| Formula | Case | Theory | Remark | Log10 of the uptake rate on TiC(100) over that on SiO2 (250 °C) | Log10 of the uptake rate on TiC(100) over that on SiO2 (400 °C) | Log10 of the uptake rate on TiC(100) over that on SiO2 (550 °C) |
|---|---|---|---|---|---|---|
| bare TiC(100) versus amorphous SiO2 with 4.1 OH per nm² | initial uptake of MoCl5 with no inhibitor, precursor at 10 Pa | transition-state theory on optB88-vdW//r2SCAN+rVV10 (no better than guessing on published processes) | r2SCAN+rVV10 missed its lab check on sticking probabilities; first steps on ideal surfaces, not a film's selectivity; one patch of a glass that a learned potential made; the slab has a lower form; this approach missed its lab check on selectivity; uptake on SiO2 may be too low; uptake on TiC(100) may be too high | 0.0 | 0.4 | 1 |